compound & system & method & remark & result \\
\hline
a-HfO2 (6.7 OH/nm²) & reaction Hf(NMe2)4 → HfC8H24N4(H)* (in which the surface's O-H bond parts, with what it took from the surface in brackets; Hf(NMe2)4 = tetrakis(dimethylamido)hafnium) at a full inhibitor layer of trimethoxy(propyl)silane (bound by Si(nPr)(OMe)3 + H* → SiC5H13O2* + CH4O; 2.5 per nm²), 1.19 nm² cell & r2SCAN+rVV10 & an unconfirmed saddle; one patch of a glass that a learned potential made & reacting N-H distance at the transition state 1.33 Å; reacting O-H distance at the transition state 1.23 Å \\
amorphous WO3 surface bearing 4.1 OH groups per square nanometer, a model of the native oxide on W metal & reaction Hf(NMe2)4 → HfC8H24N4(H2)* (in which the surface's O-H bond parts, with what it took from the surface in brackets; Hf(NMe2)4 = tetrakis(dimethylamido)hafnium) at a full inhibitor layer of (dimethylamino)trimethylsilane (bound by SiMe3(NMe2) + H* → SiC3H9* + C2H7N; 2.7 per nm²), less one molecule per cell,, 1.46 nm² cell & r2SCAN+rVV10 & an unconfirmed saddle; one patch of a glass that a learned potential made & reacting N-H distance at the transition state (shorter of two) 1.02 Å; reacting N-H distance at the transition state (longer of two) 1.68 Å; reacting O-H distance at the transition state (shorter of two) 1.04 Å; reacting O-H distance at the transition state (longer of two) 2.94 Å \\